DFT results

HSE06-D3(BJ)//r2SCAN+rVV10 gives the reaction O-TaCl4* + ZnEt2 → O-TaEtCl3* + ZnEtCl (ligand swap with a co-reactant; following O-H* + TaCl5 → O-TaCl4* + HCl; the grafted Ta is bonded to one O and one OH of the surface) on low-cristobalite SiO2(101) with 4.9 single silanol groups per square nanometre (periodic surface cell, 1.63 nm²) (remark: not checked against measurements) an adsorption energy before reaction (negative if bound) of -0.71 eV, a reaction energy (from the separated reactants to the separated products) of -0.32 eV, a reaction energy (from the separated reactants to the separated products, at the best site found) of -0.41 eV, a reaction energy (from the separated reactants to the adsorbed products, before desorption) of -1.11 eV and a desorption energy of the gaseous product of 0.79 eV. rev-vdW-DF2//r2SCAN+rVV10 predicts that the reaction SiCl2(g) + Cl* → SiCl3* (insertion in a surface bond) at a surface Si atom on Cl-terminated Si(001)-(2×1) under +3.0% in-plane strain (periodic surface cell, 2.51 nm²) (remark: not checked against measurements) has an adsorption energy before reaction (negative if bound) of -0.25 eV and a reaction energy (from the separated reactants to the product) of -1.49 eV.